{"compound": "Si(OH)F2–OSiH3 + H2O (aqueous Si–O cleavage, SiO2 cluster model)", "system": "4 further explicit waters, in pure water, associative path", "method": "LC-ωPBE-D3(BJ)/SMD//B3LYP-D4", "remark": "this method missed its lab check", "maximum Gibbs energy rise from the reactants or any minimum to a later transition state at 25 °C [kJ/mol]": 43.6, "base-10 logarithm of the per-bond Eyring rate (s⁻¹) in neat water at 25 °C": 5.2}
{"compound": "quartz (silica)", "space_group": "P3221", "system": "Si vacancy adjacent to a Sn atom occupying a Si lattice site, net spin 0 μB at charge -2 and 1 μB at charge -3", "method": "r²SCAN", "remark": "the same atoms are lower as another defect; a lower electronic state was found; it has rearranged away from the named sites; one charge is never the lowest (negative U); an unsure charge correction; one vibration describes it poorly; such values missed their lab check", "dimensionless Huang–Rhys coupling constant S for the defect relaxing in charge state -2 from its charge -3 geometry": 76, "effective phonon energy at charge -2, -2/-3 configuration coordinate [meV]": 51, "effective phonon energy at charge -3, -2/-3 configuration coordinate [meV]": 70}
{"compound": "zinc-blende GaAs", "space_group": "F-43m", "system": "Te on As's site next to a vacancy of As, net spin 0 μB at charge +2 and 1 μB at charge +1", "method": "HSE06 + one-dimensional multiphonon theory", "remark": "one charge is never the lowest (negative U); one vibration describes it poorly; such values missed their lab check badly, and real capture can be far faster", "hole capture cross-section σp at 300 K via direct multiphonon emission, defect charge q = +1 before capture [cm²]": 1.2e-15, "hole capture cross-section σp at 150 K via direct multiphonon emission, defect charge q = +1 before capture [cm²]": 2.6e-16, "hole capture cross-section σp at 450 K via direct multiphonon emission, defect charge q = +1 before capture [cm²]": 2e-15, "nonradiative hole capture coefficient at 300 K, direct multiphonon emission, for a centre initially in charge state +1 [cm³/s]": 1.8e-08, "activation energy of the hole capture cross section near 300 K for charge state +1 [eV]": 0.04}
{"compound": "baddeleyite-type hafnia", "system": "Y atom occupying a Hf lattice site adjacent to a F atom occupying an O lattice site, charge -1, spin 1/2, on the O site with 3 Hf at a mean 2.08 Å, about C1 symmetry, nucleus: Hf with 7 O at 2.07 to 2.25 Å, 3.19 Å from the atom with the most spin", "method": "HSE06", "remark": "hardly checked against measurements for such a metal; the orbital term is left out, and may be large; the isotropic part lacks core polarization", "principal component of A(¹⁷⁷Hf) with the smallest absolute value [MHz]": -6.67, "¹⁷⁷Hf A-tensor eigenvalue of intermediate magnitude [MHz]": -23.7, "¹⁷⁷Hf principal hyperfine coupling constant (largest in magnitude) [MHz]": -25.9}
{"compound": "gaseous TaOI", "system": "name: iodooxotantalum", "method": "B2GP-PLYP-D3(BJ)//ωB97X-D3(BJ)", "remark": "not checked against measurements; a ground state's spin is unsure; lacks much of the ion's spin-orbit lowering", "adiabatic electron affinity [eV]": 1.88}
{"compound": "RuAl", "space_group": "Pm-3m", "system": "randomly placed In atoms on Ru sites, 11.8 per 100 lattice sites, or 24% of the Ru sites", "method": "PBEsol", "Fermi-level DOS per atom [states/(eV atom)]": 0.32}
{"compound": "boron nitride", "space_group": "F-43m", "system": "B vacancy adjacent to an O atom occupying a N lattice site, charge 0, spin 1, about C3v symmetry", "method": "HSE06", "remark": "such values missed their lab check; not corrected for spin contamination", "axial ZFS DSS from the spin-spin interaction alone [MHz]": 3875, "absolute value of the rhombic ZFS parameter E (spin-spin part) [MHz]": 0.00}
{"compound": "a Ga vacancy with added 3 H near the interface of Al2O3 on GaN(0001)", "system": "0.8 Å into the GaN from interface 1, the Ga face, (0001), of GaN against Al2O3", "method": "r²SCAN", "remark": "one site in one model; not checked against measurements", "defect passivation energy with a reservoir of H2 molecules and a mid-gap Fermi level in GaN (negative for an exothermic reaction) [eV]": -6.45}
{"compound": "monoclinic gallium(III) oxide", "system": "Ga vacancy adjacent to a N atom occupying an O lattice site, on the Ga site with 4 O neighbours at a mean 1.84 Å and the O site with 3 Ga neighbours at a mean 1.87 Å, net spin 2 μB at charge 0 and 1 μB at charge -1", "method": "HSE06 + one-dimensional multiphonon theory", "remark": "one charge is never the lowest (negative U); the host also self-traps holes; from an extrapolated curve; other routes probably dominate; such values missed their lab check badly, and real capture can be far faster", "hole capture cross-section σp at 300 K via direct multiphonon emission, defect charge q = -1 before capture [cm²]": 9.9e-18, "hole capture cross-section σp at 150 K via direct multiphonon emission, defect charge q = -1 before capture [cm²]": 2.8e-18, "hole capture cross-section σp at 450 K via direct multiphonon emission, defect charge q = -1 before capture [cm²]": 3.8e-17, "nonradiative hole capture coefficient at 300 K, direct multiphonon emission, for a centre initially in charge state -1 [cm³/s]": 6e-11, "activation energy of the hole capture cross section near 300 K for charge state -1 [eV]": 0.07}
{"compound": "(0001)-oriented β-Si3N4 with 6.0 NH2 and 6.0 NH surface species per nm²", "system": "band of the wag of NH2 bonded to Hf and Si (mixed with the skeletal bend at Si bonded to four N; the lower in wavenumber of 2 such; one mode per cell) at the reacting site after the step N-HfCl(NH2)2* + NH3 → N-Hf(NH2)3* + HCl (earlier: HfCl4 binds at N-H and loses Cl as HCl, then NH3 replaces the grafted group's Cl with NH2, releasing HCl (twice)), 1.5 nm² cell", "method": "PBEsol", "remark": "not checked against measurements; the product may have lower forms; less sure, as it couples to atoms that were held; rough, from few k-points", "in-plane infrared intensity Ix + Iy per cell [km/mol]": 38}
{"compound": "a-InGaO (In:Ga = 2:1)", "system": "O atom (bonded to 2 In and 1 Ga; 3.09 Å from the defect) at an O vacancy (charge +2; the missing O was bonded to 3 Ga; nearest metals Ga at 2.2 Å, Ga at 2.5 Å, Ga at 2.6 Å, Ga at 2.8 Å and Ga at 3.1 Å)", "method": "LAK on r²SCAN geometries", "remark": "such values missed their lab check; a learned potential made the glass; the structure isn't a minimum in HSE06", "electric quadrupole coupling constant C_Q of the O-17 nucleus [MHz]": 5.09}
{"compound": "the reaction HCOOH* → HCOO* + H* on Ru(0001) precovered with 3.1 Me-amd per nm²", "system": "1.59 nm² cell, Me-amd: N,N'-dimethylacetamidinate", "method": "harmonic transition-state theory on r²SCAN+rVV10//rev-vdW-DF2", "remark": "the same calculation in rev-vdW-DF2 missed its lab check on clean surfaces' barriers; any barrier to entering the layer is left out", "decadic logarithm of the reactive sticking coefficient at 300 °C in the absence of blocking by the layer": 0.0}
{"compound": "monoclinic zirconium dioxide", "system": "Ta atom occupying a Zr lattice site adjacent to a Ga atom occupying a Zr lattice site, charge -1, spin 1/2, about C1 symmetry, nucleus: O with 1 Ta at 2.03 Å and 2 Zr at 2.09 to 2.12 Å, 2.03 Å from the atom with the most spin", "method": "HSE06", "a_iso(¹⁷O) [MHz]": 3.76, "anisotropic part b of the ¹⁷O hyperfine interaction (A∥ = a_iso + 2b) [MHz]": -4.02, "CQ(¹⁷O) [MHz]": 2.42, "EFG asymmetry (Vxx − Vyy)/Vzz": 0.81, "net unpaired spin inside the atomic Voronoi polyhedron [electrons]": 0.045, "integrated p spin density inside the atomic PAW sphere [electrons]": 0.004}
{"compound": "clean Mo(110)", "system": "band of the symmetric Mo-O stretch of O bonded to three Mo (one mode per cell) at the reacting site after the step OH* → O* + H* (earlier: OH is adsorbed alone), 1.1 nm² cell", "method": "PBEsol", "remark": "the product may have lower forms", "average length of the bonds undergoing the stretching vibration [Å]": 2.043}
{"compound": "silicon carbide", "space_group": "P63mc", "system": "Si on C's site at the C core of the basal 90° Shockley partial, 4H polytype, Burgers vector 1/3⟨1-100⟩, line along ⟨11-20⟩, glide plane (0001), core structure: glide set, with the double-period reconstruction, one defect per 12.3 Å of line", "method": "HSE06 on r²SCAN geometries", "remark": "not checked against measurements", "lowest-formation-energy charge state in the dislocation core, EF at midgap [e]": 0.00, "most stable charge state in the bulk with the Fermi level at mid-gap [e]": 0.00, "ε(+2/+1) − E_VBM,bulk at the core [eV]": 0.65, "ε(+1/0) − E_VBM,bulk at the core [eV]": 0.83, "(+1/0) transition level above the bulk valence band maximum for the defect in bulk material [eV]": 0.29}
{"compound": "Si-Cl scission by OH⁻ (aq., Si(SiH3)3-Cl cluster for post-halogen-etch Si)", "system": "1 further explicit water, etchant at 1 mol/L, direct path with no adduct", "method": "r²SCAN-D4/SMD//B3LYP-D4", "remark": "this method missed its lab check; with so few waters the separated reactants lie too high, so the etchant seems too reactive", "reactant-complex free energy at 25 °C, referenced to the free reactants [kJ/mol]": 28.3, "Gibbs free energy change from the separated reactants to the product complex at 25 °C [kJ/mol]": -104.6}
{"compound": "T-phase (P42/nmc) Hf0.5Zr0.5O2 (101) film with 6 layers of metal ions and vacuum on both sides", "system": "indexed on a 3.6 × 3.6 × 5.2 Å cell, Hf and Zr in alternate planes, bare, doped with 1 Be for Hf and 1 O vacancy per 45 Å² cell, dopants in the second cation layer", "method": "r²SCAN+rVV10", "remark": "this method missed its lab check; the doped film is only metastable; the doped film is only metastable with the dopants in the middle; includes a rearrangement of a face with the dopants in the middle", "E_seg of Be from mid-film, negative = favorable [eV per Be]": -0.970}
{"compound": "TiHBr3 + H2 → TiH2Br2 + HBr (gas-phase protonolysis)", "method": "collision-limit rate theory on r²SCAN-D4//ωB97X-D3(BJ)", "remark": "the same calculation in ωB97M-V missed its lab check on rates; no saddle was found, and the real rate may be far lower", "upper bound on log10(k∞/cm³ molecule⁻¹ s⁻¹) at 100 °C": -35.9, "upper bound on log10(k∞/cm³ molecule⁻¹ s⁻¹) at 200 °C": -29.9, "upper bound on log10(k∞/cm³ molecule⁻¹ s⁻¹) at 300 °C": -25.9, "upper bound on log10(k∞/cm³ molecule⁻¹ s⁻¹) at 400 °C": -23.2}
{"compound": "gallium nitride", "system": "Mn atom occupying a Ga lattice site adjacent to a Ca atom occupying a Ga lattice site, net spin 2 μB at charge +1 and 3 μB at charge 0", "method": "DD-r²SCAN", "remark": "from an extrapolated curve; such barriers missed their lab check, and real ones can be far lower", "classical activation energy for electron capture at charge +1, from the CC diagram [eV]": 1.12}
{"compound": "cobalt monosilicide", "space_group": "P213", "system": "P interstitial, most stable site, P takes a site of Si and pushes that atom out, P next to 6 Co and 2 Si, one Si atom moved from its own site to a site of Co, host Co displaced off the lattice sites", "method": "r²SCAN", "minimum P-Co distance [Å]": 1.96, "minimum P-Si distance [Å]": 2.41, "off-center displacement of P from the vacancy at the nearest ideal Si site [Å]": 0.54}
{"compound": "InGaZnO4", "space_group": "P2/m", "system": "Zn on Ga's site next to a vacancy of Ga, with its cations ordered, net spin 1 μB at charge -1 and 0 μB at charge -2", "method": "r²SCAN", "remark": "one charge is never the lowest (negative U); the spin is unsure; the pair isn't bound at some charges; from an extrapolated curve; such values missed their lab check", "ΔE_rel at q = -1, initial geometry q = -2 [eV]": 0.96}
{"compound": "alpha-Al2O3", "space_group": "R-3c", "system": "In on Al's site, net spin 1 μB at charge -1 and 0 μB at charge -2", "method": "HISS", "remark": "one charge is never the lowest (negative U); such values missed their lab check", "ΔE_rel at q = -1, initial geometry q = -2 [eV]": 1.58, "dimensionless Huang–Rhys coupling constant S for the defect relaxing in charge state -1 from its charge -2 geometry": 33, "effective phonon energy at charge -1, -1/-2 configuration coordinate [meV]": 41, "ΔE_rel at q = -2, initial geometry q = -1 [eV]": 1.50, "dimensionless Huang–Rhys coupling constant S for the defect relaxing in charge state -2 from its charge -1 geometry": 32, "effective phonon energy at charge -2, -1/-2 configuration coordinate [meV]": 39}
{"compound": "Ti grain-boundary diffusion in fcc Ir along the Σ5 (210)[001] symmetric tilt boundary", "method": "r²SCAN", "remark": "this method missed its lab check", "ΔE for moving the solute from its most stable bulk Ir site to the segregation site (negative = downhill) [eV]": -0.12}
{"compound": "single S atom inserted into amorphous WSi2", "system": "mean over cells, without zero-point energy", "method": "RPBE on rescaled r²SCAN geometries", "remark": "not checked against measurements; for H in metallic glasses such barriers are mostly above the measured ones; a learned potential made the glass", "per-atom permeation barrier with respect to gaseous triplet S2 [eV]": 2.66}
{"compound": "(La, V) co-doped monoclinic ZrO2 (P21/c) with 3.12% La and 3.12% V on the cation sites", "system": "stress-free, one quasi-random Zr30LaVO64 cell", "method": "LDA", "remark": "not checked against measurements", "one third of the trace of the optical dielectric tensor": 5.48}
{"compound": "amorphous In-Ga oxide (In:Ga = 1:2)", "system": "Ga atom (bonded to 5 O; 3.90 Å from the defect) at interstitial H (charge -1; as H on metal; nearest metals In at 1.8 Å, Ga at 1.9 Å, Ga at 2.6 Å, In at 2.7 Å and Ga at 3.2 Å)", "method": "r²SCAN", "remark": "such values missed their lab check; a learned potential made the glass; usually not the lowest form at this charge", "⁷¹Ga C_Q [MHz]": -23.8, "electric-field-gradient (EFG) asymmetry η": 0.89}
{"compound": "ordered Mg0.75Cd0.25Te", "space_group": "P-43m", "system": "As atom occupying a Cd lattice site, an ordered alloy", "method": "DD-RSH-CAM", "shortest As–Te separation, defect charge -2 [Å]": 2.65, "arsenic displacement from the lattice site in the -2 charge state [Å]": 2.00, "shortest As–Mg separation, defect charge -3 [Å]": 2.56, "arsenic displacement from the lattice site in the -3 charge state [Å]": 1.99}
{"compound": "tetragonal P4mm PbZr0.5Ti0.5O3(001) ferroelectric capacitor with Pd(001) electrodes under short-circuit boundary conditions", "system": "17 cation planes thick, ending in (Zr,Ti)O2, ordered alloy, fcc Pd strained to fit the film, abrupt single-domain model, at the interface that the polarization points away from", "method": "r²SCAN+rVV10", "remark": "not checked against measurements", "area-normalised count of contacts from film oxygen to electrode palladium [per nm²]": 12.6, "minimum distance between O in the film and Pd in the electrode [Å]": 2.08, "average O(film)–Pd(electrode) contact distance [Å]": 2.08, "area-normalised count of contacts from film zirconium to electrode palladium [per nm²]": 12.6, "minimum distance between Zr in the film and Pd in the electrode [Å]": 3.06, "average Zr(film)–Pd(electrode) contact distance [Å]": 3.06}
{"compound": "a-InZnO (In:Zn = 1:5)", "system": "O atom (bonded to 4 Zn; 3.62 Å from the defect) at interstitial H (charge -1; as H on metal; nearest metals Zn at 1.7 Å, In at 1.9 Å, In at 2.8 Å, Zn at 2.8 Å and Zn at 2.9 Å)", "method": "r²SCAN", "remark": "such values missed their lab check; a learned potential made the glass; usually not the lowest form at this charge; the sign means little, as η is near 1", "electric quadrupole coupling constant C_Q of the O-17 nucleus [MHz]": 0.63, "electric-field-gradient (EFG) asymmetry η": 0.99}
{"compound": "alpha-quartz germania", "system": "Fe interstitial, with the pure elements as reservoirs", "method": "rev-vdW-DF2 with HSE06 band edges", "remark": "a lower state may be missing; not checked against measurements", "ΔHf (EF = E_VBM + Eg/2) [eV]": 0.33, "ground-state defect charge for EF − EV = Eg/2 [e]": 2}
{"compound": "the first intermediate in the aqueous cleavage of the Si-H bond of Si(SiH3)(OH)2-H (a cluster model of silicon) by NH2O⁻", "system": "3 further explicit waters, etchant at 1 mol/L, associative path; at this point: adduct", "method": "B3LYP-D4/C-PCM", "silicon–hydrogen separation along the bond to the leaving group [Å]": 1.498}
{"compound": "gaseous Ir(MeCp)(CO)2", "system": "name: dicarbonyl(methylcyclopentadienyl)iridium", "method": "G0W0@ωB97X-D3(BJ)//ωB97X-D3(BJ)", "remark": "not checked against measurements", "binding energy of occupied level 13 counted down from the HOMO, degenerate levels counted once [eV]": 15.0, "binding energy of occupied level 14 counted down from the HOMO, degenerate levels counted once [eV]": 15.0, "binding energy of occupied level 15 counted down from the HOMO, degenerate levels counted once [eV]": 15.1, "binding energy of occupied level 16 counted down from the HOMO, degenerate levels counted once [eV]": 15.5, "binding energy of occupied level 17 counted down from the HOMO, degenerate levels counted once [eV]": 15.9, "binding energy of occupied level 18 counted down from the HOMO, degenerate levels counted once [eV]": 16.2}